compound  symmetry  method  remark  result
ordered Cs₀.₂₅Rb₀.₂₅K₀.₅Cl  P2/m  BEEF-vdW  doubtful  directional harmonic mean hole mass ⟨1/mh*⟩⁻¹ 2.201 mₑ
MgCdZn2Se4  I-42m  vdW-DF2  -  directional harmonic mean hole mass ⟨1/mh*⟩⁻¹ 0.234 mₑ
K2CaCdBi2  P-4m2  r2SCAN+rVV10  doubtful  directional harmonic mean hole mass ⟨1/mh*⟩⁻¹ 0.197 mₑ
Sr2WCO6  P-1  DFT-HSE06  doubtful  directional harmonic mean hole mass ⟨1/mh*⟩⁻¹ 0.341 mₑ
ordered Sr₀.₇₅Ca₀.₂₅Cl₂  Pm3̄m  mBEEF  -  directional harmonic mean hole mass ⟨1/mh*⟩⁻¹ 1.255 mₑ; formation energy referenced to the Fm3̄m phases of SrCl₂ and CaCl₂ 4.783 meV/atom
Y₃ScS₆  Cm  DFT (LDA)  -  directional harmonic mean hole mass ⟨1/mh*⟩⁻¹ 1.031 mₑ
GaTaO₄  I4₁md  DFT (LDA)  -  directional harmonic mean hole mass ⟨1/mh*⟩⁻¹ 1.894 mₑ
Al5P4As  Imm2  DFT-PBEsol  -  directional harmonic mean hole mass ⟨1/mh*⟩⁻¹ 0.439 mₑ; G_VRH 44.44 GPa; E_VRH 113.3 GPa; Hill-averaged Poisson ratio 0.275; Vickers hardness HV from an empirical formula 6.711 GPa
ZrTiS4Br4  C2  vdW-DF-C09  -  directional harmonic mean hole mass ⟨1/mh*⟩⁻¹ 2.050 mₑ; highest zone-center phonon frequency of the computed cell 542.1 cm-1
AuIrO2  P63/mmc  SG4  -  directional harmonic mean hole mass ⟨1/mh*⟩⁻¹ 3.073 mₑ; G_VRH 42.48 GPa; E_VRH 119.0 GPa; elastic constant C11 260.7 GPa; elastic constant C12 141.3 GPa
ScTeH  P6̄m2  DFT-r2SCAN  -  directional harmonic mean hole mass ⟨1/mh*⟩⁻¹ 0.135 mₑ
ordered Cd₀.₅Hg₀.₂₅Zn₀.₂₅Se  R3m  DFT-r2SCAN  -  directional harmonic mean hole mass ⟨1/mh*⟩⁻¹ 0.166 mₑ
ZnIn4P4S  R3m  DFT (LDA)  -  directional harmonic mean hole mass ⟨1/mh*⟩⁻¹ 0.123 mₑ
SrHfP2O8  P-3m1  AM05+U  -  directional harmonic mean hole mass ⟨1/mh*⟩⁻¹ 2.131 mₑ
Sr₃Ti₂SnO₉  P3̄m1  DFT (LDA)  -  directional harmonic mean hole mass ⟨1/mh*⟩⁻¹ 1.102 mₑ
Ge₃H₁₂GaN  R3m  vdW-DF2  doubtful  directional harmonic mean hole mass ⟨1/mh*⟩⁻¹ 2.351 mₑ
ordered Cd₀.₂₅Zn₀.₇₅Se₀.₂₅S₀.₇₅  Amm2  DFT-r2SCAN  -  directional harmonic mean hole mass ⟨1/mh*⟩⁻¹ 0.404 mₑ; highest zone-center phonon frequency of the computed cell 313.6 cm-1
NaBeAs  P6̄m2  DFT-r2SCAN  -  directional harmonic mean hole mass ⟨1/mh*⟩⁻¹ 0.538 mₑ
LiNaMoSe₄  I4̄  TASK  -  directional harmonic mean hole mass ⟨1/mh*⟩⁻¹ 1.822 mₑ
KAgCdS₂  P2/c  mTASK  -  directional harmonic mean hole mass ⟨1/mh*⟩⁻¹ 1.242 mₑ
NaPS2  C2/c  DFT-PBEsol  -  directional harmonic mean hole mass ⟨1/mh*⟩⁻¹ 1.265 mₑ
Rb₂TlTaSe₄  I4̄2m  DFT (LDA)  -  directional harmonic mean hole mass ⟨1/mh*⟩⁻¹ 0.909 mₑ
Zn₂MnI₆  P3̄1m  r2SCAN+rVV10  doubtful  directional harmonic mean hole mass ⟨1/mh*⟩⁻¹ 0.766 mₑ
La₄Sb₂S₃  P3̄m1  r2SCAN+rVV10  -  directional harmonic mean hole mass ⟨1/mh*⟩⁻¹ 0.477 mₑ
LaGe₂TaO₈  I4̄m2  mTASK  doubtful  directional harmonic mean hole mass ⟨1/mh*⟩⁻¹ 0.803 mₑ
HfNb₃O₆  R3̄  mTASK  -  directional harmonic mean hole mass ⟨1/mh*⟩⁻¹ 2.904 mₑ
LuAlTa₂O₈  P2/m  DFT-PBEsol  -  directional harmonic mean hole mass ⟨1/mh*⟩⁻¹ 2.304 mₑ; G_VRH 101.1 GPa; E_VRH 261.3 GPa; Hill-averaged Poisson ratio 0.292; aggregate compressional wave velocity VP 6.425 km/s
Na4Ca4As3P  P-43m  HLE16  doubtful  directional harmonic mean hole mass ⟨1/mh*⟩⁻¹ 4.656 mₑ
HgIn₂Te₂Se₂  P2  optB88-vdW  -  directional harmonic mean hole mass ⟨1/mh*⟩⁻¹ 0.135 mₑ; G_VRH 13.01 GPa; E_VRH 34.01 GPa; highest zone-center phonon frequency of the computed cell 189.5 cm-1; formation energy referenced to the P4̄2m phases of HgIn₂Se₄ and HgIn₂Te₄ 6.677 meV/atom; Hill-averaged Poisson ratio 0.307
KGaSe₂  C2/c  DFT-r2SCAN  -  directional harmonic mean hole mass ⟨1/mh*⟩⁻¹ 1.168 mₑ
ordered Rb₀.₈Li₀.₂H  R3̄m  BLYP  -  directional harmonic mean hole mass ⟨1/mh*⟩⁻¹ 1.506 mₑ
Hf₃Si₄C₇  R3m  DFT-HSE06  doubtful  directional harmonic mean hole mass ⟨1/mh*⟩⁻¹ 0.665 mₑ